First-principles data

| crystal | symmetry | system | method | remark | result |
|---|---|---|---|---|---|
| WRu3In2 | P4/mmm | - | SCAN+rVV10 | - | theoretical band gap E_g 0.0 eV |
| SrSc2S2Se2 | Cccm | - | r²SCAN | - | static ε_r 11 |
| Zn3STe2 | Cmc21 | - | PBEsol | - | ΔH_f -0.5 eV/atom |
| ordered In0.5Al0.5N | I-42d | -0.5% strain applied along the [001] axis | PBEsol on HSE06 bands with spin–orbit coupling | - | mean mobility of electrons over crystal directions at room temperature 695.0 cm² V⁻¹ s⁻¹; μ_e along the stress axis at room temperature 626.7 cm² V⁻¹ s⁻¹; mean transverse electron mobility (⊥ to the loading axis, 300 K) 729.1 cm² V⁻¹ s⁻¹; Tr(μ_h)/3 at room temperature 43.27 cm² V⁻¹ s⁻¹; longitudinal hole mobility μ_h (along the stress, T = 300 K) 61.72 cm² V⁻¹ s⁻¹; average hole mobility perpendicular to the stress at room temperature 34.04 cm² V⁻¹ s⁻¹ |
| CuInPbTe3Se | P1 | - | LDA | - | mean atomic volume 30 A^3/atom |
| BaSrGa2Si2 | Pmm2 | - | RPA@r2SCAN | - | enthalpy of mixing ΔH_mix from the P-6m2 end members SrGaSi and BaGaSi 9.030 meV atom⁻¹ |
| CsLiMgTe2 | C2/m | - | r2SCAN+rVV10 | - | average electron effective mass 0.29 m0 |
| KAuO2 | Cmcm | +0.75% biaxial strain in the (001) plane | r²SCAN | - | ΔE vs. the undeformed cell 0.455 meV atom⁻¹; average of the two in-plane principal stresses (tension taken as positive) 0.502 GPa |
| SiP | R-3m | at 4.5 GPa | r2SCAN+D3(BJ) | - | volume change -8.484 % |
| ordered GaTe0.25Se0.25S0.5 | Cm | +2% equibiaxial strain in (100), other strain components zero | HSE06+D3(BJ) | without LO-TO splitting | highest optical phonon frequency at Γ 341 cm^-1 |
| Ti4In3 | P6/mmm | - | r²SCAN | - | min. optical phonon freq. at Γ (imag. as negative) 61.87 cm^-1 |
| BeCd2HgSe4 | Pmm2 | - | HSE06 | - | theoretical minimum direct band gap 1.358 eV |